Q: What does r²SCAN+rVV10 give for monoclinic TiCoCsSe3 (P21/m, no. 11)?
A: The volume is 25.3 Å³/atom.

Q: What does r²SCAN+U give for monoclinic VFeZnO4 (C2/m, no. 12)?
A: The elastic constant (C46) is 16.9 GPa.

Q: What does r2SCAN meta-GGA give for tetragonal Ga16Co3La4 (P4/mmm, no. 123)?
A: The mean interband ε2 from 800 to 2500 nm is 39.

Q: What does r²SCAN+rVV10 give for orthorhombic LuNaK2P2 (Ibam, no. 72)?
A: The energy above hull is 1 meV/atom, the cohesive energy is 3.32 eV/atom and the density is 3.30 g/cm³.